| formula | symmetry | system | theory | result |
|---|---|---|---|---|
| AsBiO4 | #88 | - | r²SCAN+rVV10 | B_0 149 GPa |
| AsSe4Te | #12 | (201) face | r²SCAN+rVV10 | γ_surf 0.27 J/m2 |